Crystal	Symmetry	System	Method	Remark	Result
w-AlN:La with La at 8.33% of cation sites	-	(0001) epitaxial film, +1% biaxial strain, alloy modeled by one Al44La4N48 SQS	LDA	not checked against measurements	κ⊥ (static, perpendicular to c, fixed strain) 10.01; static relative permittivity εr along c at constant strain 12.09
bare Mo(110)	-	reaction F* + SiMe3* → SiMe3F (ligand's removal by a reducing agent's fragment; following SiMe3F → SiMe3* + F*; the grafted Si is bonded to three Mo of the surface), 1.12 nm² cell	transition-state theory on RPBE//r2SCAN+rVV10	not checked against measurements	base-10 logarithm of the barrier-crossing rate constant in s⁻¹ at 100 °C -3.6; base-10 logarithm of the barrier-crossing rate constant in s⁻¹ at 200 °C -0.2; base-10 logarithm of the barrier-crossing rate constant in s⁻¹ at 300 °C 2.0; base-10 logarithm of the barrier-crossing rate constant in s⁻¹ at 400 °C 3.5
Hf(HBr)(NH)Br3 adsorbed on HfN(100) exposing both Hf and N atoms	-	-	optB88-vdW//rev-vdW-DF2	the same calculation in rev-vdW-DF2 missed its lab check; the program warned about an electronic state	formation energy relative to Hf(s), HBr(g), NH3(g) and H2(g) -10.09 eV
W native oxide, modeled as a-WO3 with 4.1 OH/nm²	-	tetrakis(dimethylamido)hafnium adsorbed, at a gas pressure of 10 Pa, in a 1.46 nm² simulation cell	transition-state theory on optB88-vdW//r2SCAN+rVV10	not checked against measurements; one patch of a glass that a learned potential made	log10(θ) at adsorption-desorption equilibrium for the intact molecule, 250 °C, reactions ignored -0.1
gallium nitride GaN	P63mc	ordered Al-for-Ga substitution (1 per 2 Ga sites), wurtzite phase, neutral GaAlN2 cell with P3m1 symmetry, Al ordered in complete (0001) layers, under uniaxial tensile stress along [0001]	r2SCAN	-	ΔV/V0 at 1% tensile strain 0.6 %; ΔV/V0 at 2.5% tensile strain 1.6 %; ΔV/V0 at 5% tensile strain 3.4 %; ΔV/V0 at 7.5% tensile strain 5.3 %; ΔV/V0 at 10% tensile strain 7.4 %; ΔV/V0 at 12.5% tensile strain 9.7 %
α-Al2O3	R-3c	Rh on Al's site, net spin 1 μB at charge -3 and 0 μB at charge -4	HISS	one charge is never the lowest (negative U); an unsure charge correction; such values missed their lab check	photoluminescence linewidth at 0 K for recombination of a valence-band hole with the defect in charge state -4 0.62 eV
c-BN	-	Cl_N center, charge state +1, 1 unpaired electron, free-carrier scattering neglected, defect concentration 1 × 10²⁰ cm⁻³	PBEsol (partly with r2SCAN force constants) + T-matrix and Boltzmann transport	the same calculation in r2SCAN missed its lab check on dopants that give free carriers; the defect's scattering is probably a little low; leaves out scattering by the defect's spin or reorientation; rough, as a distortion around the defect is nearly unstable; rough, as it relaxed to another structure than r2SCAN's; that move may be an artifact of one k-point	200 K lattice thermal conductivity 446 W/(m K); 400 K lattice thermal conductivity 286 W/(m K); 600 K lattice thermal conductivity 244 W/(m K)
In-Ga-Zn oxide (amorphous, 1:3:6 metal atomic ratio)	-	Zn atom (bonded to 5 O at 1.87 to 2.23 Å), melt-quench model no. 1, without defects	HSE06 on r2SCAN geometries	such values missed their lab check; a learned potential made the glass	⁶⁷Zn quadrupolar coupling constant C_Q -23.7 MHz
polar ZrO2 (Pca2_1, No. 29) with 12.5% Y occupancy of the cation positions, the dopants grouped on adjoining sites and 3.12% of the O positions left empty to compensate	-	stress-free Zr28Y4O62 cell, monodomain, 1 = long axis, 3 = polarization direction with fluorite as the nonpolar reference	LDA	not checked against measurements; the polar phase is strongly distorted	elastic stiffness coefficient c11 (Voigt notation) 356 GPa; elastic stiffness coefficient c22 (Voigt notation) 407 GPa; elastic stiffness coefficient c33 (Voigt notation) 403 GPa; elastic stiffness coefficient c23 (Voigt notation) 147 GPa; elastic stiffness coefficient c13 (Voigt notation) 126 GPa; elastic stiffness coefficient c12 (Voigt notation) 149 GPa
hydrolytic Si–N scission mediated by aqueous H3PO4 in a Si(OH)3-NHSiH3 cluster representing silicon nitride	-	associative attack at 1 molar etchant, with 3 more water molecules included explicitly	LC-ωPBE-D3(BJ)/SMD//B3LYP-D4	this method missed its lab check; the change with temperature is unreliable; ωB97M-V's Si-N barriers are far below those from measured etch rates	log10(k_Eyring/s⁻¹) per bond at 80 °C with 1 mol/L etchant 5.0; log10(k_Eyring/s⁻¹) per bond at 160 °C with 1 mol/L etchant 4.4
the gas-phase dissociation CH2FBr⁻ (in loosely held pieces) → CH2Br + F⁻	-	-	ωB97M-V//ωB97X-D3(BJ)	not checked against measurements	fragmentation energy at 0 K 2.00 eV
non-defect Si–Si bond near the interface of Si(001) covered by Si4O5N2	-	0.1 Å into the amorphous Si4O5N2 from interface 2, total charge +1, reaction: Si-H-Si → Si-Si + H on a nearby anion	r2SCAN + transition-state theory with a kT/h prefactor	one path at one site in one model; an end point may not be fully relaxed; more than one step, with one saddle converged; the products have a lower arrangement; not checked against measurements	zero-point-corrected log10 of the reverse reaction rate in s⁻¹ at 125 °C 4.1; zero-point-corrected log10 of the reverse reaction rate in s⁻¹ at 400 °C 7.9